the aqueous cleavage of the Al-N bond of Al(OH)F(H2O)-NHAl(OH)2(H2O) (a cluster model of AlN) by H3PO4, 3 further explicit waters, etchant at 1 mol/L, a path on which the metal first binds the new group
functional: ωB97M-V/C-PCM//B3LYP-D4
remark: this method missed its lab check; the change with temperature is unreliable; rough, as its top isn't a saddle; the metal has fewer neighbors than in many solids, so may react far more easily than its film; the metal may hold too few waters; ωB97M-V's barriers on metals are below measured ones; forms with a further bridge, which can be much lower, were left out
common logarithm of the transition-state theory (TST) rate per bond per second in 1 molar etchant at 80 °C: 3.0
common logarithm of the transition-state theory (TST) rate per bond per second in 1 molar etchant at 160 °C: 5.0

Si-O bond breaking by HF2⁻(aq) in SiO2 modeled as a Si(OH)2F-OSiH3 cluster, 1 extra explicit H2O, 1 M etchant, associative mechanism
functional: ωB97M-V/C-PCM//B3LYP-D4
remark: this method missed its lab check; the change with temperature is unreliable; with so few waters the barrier may be far off
common logarithm of the transition-state theory (TST) rate per bond per second in 1 molar etchant at 80 °C: 6.2

the aqueous cleavage of the Si-N bond of SiH(OH)2-NHSiH3 (a cluster model of silicon nitride) by F⁻ with NH4⁺, 3 further explicit waters, etchant at 1 mol/L, its parts already together, associative path
functional: PBE0-D3(BJ)/SMD//B3LYP-D4
remark: this method missed its lab check; the change with temperature is unreliable; ωB97M-V's Si-N barriers are far below those from measured etch rates
lg(k/s⁻¹) per bond from Eyring theory at 80 °C and c(preassociated etchant) = 1 mol/L: 3.7

the aqueous cleavage of the Si-Si bond of SiF2-Si on an edge of a ten-atom cage cut from silicon and capped with H, as on a (100) face (a cluster model of silicon) by water (helped by NH3), 3 further explicit waters, etchant at 1 mol/L, associative path
functional: r2SCAN-D4/SMD//B3LYP-D4
remark: this method missed its lab check; the change with temperature is unreliable
common logarithm of the transition-state theory (TST) rate per bond per second in 1 molar etchant at 80 °C: 6.4